Computed values

formula & case & method & remark & pseudocubic lattice parameter, shortest axis [Å] & middle pseudocubic lattice parameter [Å] & maximum pseudocubic lattice parameter [Å] \\
\hline
polar orthorhombic (Pca21) Hf0.5Zr0.5O2 with Sr on 6.25% of the cation sites and compensating vacancies on 3.12% of the O sites & clamped to the polar phase's (001) plane at 0% biaxial strain, in its own lowest orientation, one quasi-random Hf15Zr15Sr2O62 cell & DFT-PBEsol & not checked against measurements & 5.040 & 5.107 & 5.266 \\